Simulation summary

We ran rev-vdW-DF2 on WOCl₂ adsorbed on the Si-terminated (112) surface of tetragonal WSi₂ (remark: some starts fell apart, so it may be short-lived) and found that its nearest surface Si distance from adsorbate W is 2.48 Å, its minimum W(ads)-W(surf) bond distance is 3.07 Å, its nearest surface Si distance from adsorbate Cl is 2.25 Å, its nearest surface Si distance from adsorbate O is 1.67 Å, its nearest surface W distance from adsorbate O is 2.33 Å and its d_max(W-Cl) within the adsorbate is 2.56 Å.